First-principles data

| formula | space group | system | method | result |
|---|---|---|---|---|
| rhombohedral AuCoIr₂La₆ | No. 146 | Mn_{Ir} (next to 1 Co and 6 La), 1 in 6 | r2SCAN+rVV10 | mean density of states in a window of roughly ±0.4 eV centred on EF 0.839 states/eV per atom; spin polarisation in the vicinity of the Fermi level -5.77 %; total spin moment per cell 3.131 μ_B; maximum atom-resolved spin moment 3.892 μ_B |
| tetragonal AlGaZr₄ | No. 124 | - | LDA | mean density of states in a window of roughly ±0.4 eV centred on EF 1.196 states/eV per atom |
| hexagonal C₂SbSc₄Te | No. 187 | - | PBEsol | mean density of states in a window of roughly ±0.4 eV centred on EF 0.346 states/eV per atom |
| monoclinic As₄Ta₃W | No. 9 | - | vdW-DF2 | mean density of states in a window of roughly ±0.4 eV centred on EF 0.410 states/eV per atom |
| monoclinic Co₃Ge₃PdSi | No. 8 | In_{Pd}, 1 in 4 | r2SCAN | mean density of states in a window of roughly ±0.4 eV centred on EF 0.517 states/eV per atom |
| monoclinic AlAs₂Ga₃N₂ | No. 6 | Va_{Al}×, 32-atom cell | rMS-RPBEl | mean density of states in a window of roughly ±0.4 eV centred on EF 0.141 states/eV per atom |
| triclinic Ir₆Ti₆YZr₅ | No. 2 | close pair | PBEsol | mean density of states in a window of roughly ±0.4 eV centred on EF 0.812 states/eV per atom; pair interaction energy E_int (negative values indicate attraction) -0.082 eV |
| tetragonal AlCoIrPt | No. 99 | Ge_{Al}, 25% Ge | PBEsol | mean density of states in a window of roughly ±0.4 eV centred on EF 0.810 states/eV per atom; spin polarisation in the vicinity of the Fermi level -48.04 %; total spin moment per cell 9.398 μ_B; maximum atom-resolved spin moment 1.917 μ_B |
| tetragonal Al₃NiRh₂ | No. 123 | - | HSE12s | mean density of states in a window of roughly ±0.4 eV centred on EF 0.260 states/eV per atom |
| Nb2Pt2Ag5Pd3 | Cm | - | rev-vdW-DF2 | mean density of states in a window of roughly ±0.4 eV centred on EF 0.614 states/eV per atom |
| HfCu2Si2 | I4/mmm | Zn substituting for Si, 1 in 10 | HSE06 | mean density of states in a window of roughly ±0.4 eV centred on EF 0.175 states/eV per atom |
| hexagonal Ge₃Ti₅ | No. 193 | Au_{Ge}, 1 in 12 | PBEsol | mean density of states in a window of roughly ±0.4 eV centred on EF 0.780 states/eV per atom |